Calculated properties

reaction intermediate for cleavage of the Zn–S bond in Zn(OH)(H₂O)₂-SH (ZnS cluster model) by HCl in aqueous solution, 3 further explicit waters, etchant at 1 mol/L, its parts already together, a path on which the metal first binds the new group; at this point: with the bond whole and a new group other than water on the metal by B3LYP-D4/C-PCM => Zn–S distance to the leaving group 2.306 Å, Zn–Cl distance to the incoming group 2.278 Å, bond angle between the newly attached and departing groups 124 degrees